| crystal | symmetry | theory | remark | mixing energy relative to Ni$_{3}$GaC and Ni$_{3}$GaB in the Pm-3m structure [meV atom⁻¹] |
|---|---|---|---|---|
| Ni$_{9}$Ga$_{3}$BC$_{2}$ | P-3m1 | DFT (r2SCAN) | doubtful: the cell and its end members may not have kept one structure | 0.039 |